DFT results

SCAN gives BC₃Ni₈ in P422 (remark: doubtful: it includes the strain energy of another functional's geometry) an energy of mixing from Ni2B and Ni2C in the I4/mcm structure of 6.143 meV/atom.